Calculated properties

tetragonal Hf5MoSi4 in P4/m, No. 83 | HSE06 | N(E) within ~0.4 eV of E_F 0.349 states/eV per atom
cubic ordered Mg0.5Zn0.5Pt3 in Fm-3m, No. 225 | OFR2 | N(E) within ~0.4 eV of E_F 0.760 states/eV per atom | mixing energy relative to MgPt3 and ZnPt3 in the Pm-3m structure 2.351 meV/atom
Au6Ag5Cu in Immm | r²SCAN+rVV10 | N(E) within ~0.4 eV of E_F 0.255 states/eV per atom
cubic GaPtSi in F-43m, No. 216 | PBEsol (remark: doubtful) | N(E) within ~0.4 eV of E_F 0.383 states/eV per atom
L12 AuCu3, Si dopant on an Au site (SiAu), 1 out of 8 | mBEEF | N(E) within ~0.4 eV of E_F 0.284 states/eV per atom
Ag2ZnAsS4 in I-4, neutral Ag vacancy (site 1 of 2), 32-atom cell | v2-sregTM | N(E) within ~0.4 eV of E_F 0.311 states/eV per atom
V2Mo2Ge3Si5 in Amm2 | LDA | N(E) within ~0.4 eV of E_F 0.359 states/eV per atom
Sc3ZrGe2C2 in P3m1, Ti substituting for Zr, 1 in 4 | SG4 | N(E) within ~0.4 eV of E_F 0.305 states/eV per atom
trigonal Hf3S3Se2Te in P3m1, No. 156 | r²SCAN+D3(BJ) (remark: doubtful) | N(E) within ~0.4 eV of E_F 0.153 states/eV per atom
Y6In2N in Fm-3m, Tl substituting for In, 1 in 8 | HSE06 (remark: doubtful) | N(E) within ~0.4 eV of E_F 0.648 states/eV per atom
monoclinic Fe2SSe2 in C2, No. 5 | PBEsol+SOC | N(E) within ~0.4 eV of E_F 0.816 states/eV per atom | mixing energy relative to Fe2Se3 and Fe2S3 in the R-3c structure 14.02 meV/atom
trigonal Al2C2CrHf3 in P3m1, No. 156, B dopant on a C site (BC) (next to 3 Cr and 3 Hf), 1 out of 8 | PBEsol | N(E) within ~0.4 eV of E_F 0.462 states/eV per atom | spin polarization ratio near the Fermi energy 2.76 % | net magnetic moment of the simulation cell (spin only) 3.894 μB | maximum site-projected spin moment 1.250 μB
cubic O12Sr3Ta4 in Im-3, No. 204, neutral missing Sr atom (VSr), 38 atoms/cell | PBEsol | N(E) within ~0.4 eV of E_F 0.142 states/eV per atom
monoclinic La2PSr in Cm, No. 8, neutral missing P atom (VP), 36 atoms/cell | PBEsol | N(E) within ~0.4 eV of E_F 1.382 states/eV per atom
trigonal Se8SnW3 in P-3m1, No. 164 | r²SCAN+rVV10 | N(E) within ~0.4 eV of E_F 0.515 states/eV per atom
HfIrGe in P63mc, neutral Hf-on-Ge antisite, 36-atom cell | PBEsol | N(E) within ~0.4 eV of E_F 0.531 states/eV per atom
monoclinic Au4In3Sb2Sn3 in Cm, No. 8, neutral Sn-on-In antisite (SnIn) (site 3 of 3), 36 atoms/cell | r2SCAN | N(E) within ~0.4 eV of E_F 0.380 states/eV per atom
cubic AlIrW6 in Pm-3, No. 200, Sn dopant on an Al site (SnAl), 1 out of 4 | r2SCAN | N(E) within ~0.4 eV of E_F 0.698 states/eV per atom
orthorhombic Mo6NbTa2W3 in Immm, No. 71 | HSEsol | N(E) within ~0.4 eV of E_F 0.391 states/eV per atom
hexagonal AgAuMg3RhY3 in P-6, No. 174 | TM | N(E) within ~0.4 eV of E_F 0.755 states/eV per atom
Ba2LaRhO6 in Fm-3m, Cl substituting for O, 1 in 18 | r2SCAN (remark: doubtful: two programs disagree under PBEsol) | N(E) within ~0.4 eV of E_F 0.275 states/eV per atom | spin polarization ratio near the Fermi energy -83.55 % | net magnetic moment of the simulation cell (spin only) 5 μB
trigonal Ba2Sr7 in P-3m1, No. 164, neutral Ba self-interstitial (Ba_{i}), 36 atoms/cell | r²SCAN+rVV10 | N(E) within ~0.4 eV of E_F 1.378 states/eV per atom
rhombohedral CuRh3Y2 in R-3m, No. 166 | r2SCAN | N(E) within ~0.4 eV of E_F 0.694 states/eV per atom
monoclinic InNi6Ru2Si15 in Cm, No. 8 | rev-vdW-DF2 | N(E) within ~0.4 eV of E_F 0.268 states/eV per atom
cubic Co7Ge6Ti4 in Im-3m, No. 229, Ir dopant on a Ge site (IrGe), 1 out of 12 | r2SCAN | N(E) within ~0.4 eV of E_F 0.583 states/eV per atom
hexagonal AlC2SbZr4 in P-6m2, No. 187, neutral missing Sb atom (VSb), 32 atoms/cell | PBEsol | N(E) within ~0.4 eV of E_F 0.467 states/eV per atom
hexagonal MgYZn4 in P6/mmm, No. 191, Al dopant on a Mg site (AlMg), 1 out of 6 | PBEsol | N(E) within ~0.4 eV of E_F 0.429 states/eV per atom
ScIBr in P21/m, S substituting for Br, 1 in 8 | MS-PBEl | N(E) within ~0.4 eV of E_F 0.646 states/eV per atom
cubic Ag7Sn in Fm-3m, No. 225 | BEEF-vdW (remark: doubtful) | N(E) within ~0.4 eV of E_F 0.294 states/eV per atom
cubic Nb3Te in Pm-3n, No. 223, Se dopant on a Te site (SeTe), 6.25% Se substitution | HSE06 | N(E) within ~0.4 eV of E_F 0.442 states/eV per atom
NiAs-type AlP in P63/mmc, Te substituting for P, 1 in 18 | vdW-DF-C09 | N(E) within ~0.4 eV of E_F 0.103 states/eV per atom
Co2PdNi in P-6m2, Ga substituting for Ni, 12.5% Ga | r2SCAN | N(E) within ~0.4 eV of E_F 0.891 states/eV per atom | spin polarization ratio near the Fermi energy -64.52 % | net magnetic moment of the simulation cell (spin only) 36.67 μB | maximum site-projected spin moment 2.090 μB